Compound	Symmetry	Case	Theory	Result
hexagonal La2O3	P-3m1	N on O's site, charge +4, at a 4-fold site of O, C1 but nearly Cs symmetry	PBEsol at r2SCAN's lattice	mean distance from N to 2 O neighbours (for the defect's N) 1.364 Å
cubic Y2O3	Ia-3	Al on Y's site next to N on O's site, charge +3, C1 symmetry	RPBE at r2SCAN's lattice	mean distance from N to 2 O neighbours (for the defect's N) 1.505 Å; mean distance from Al to 3 O neighbours (for the defect's Al) 1.786 Å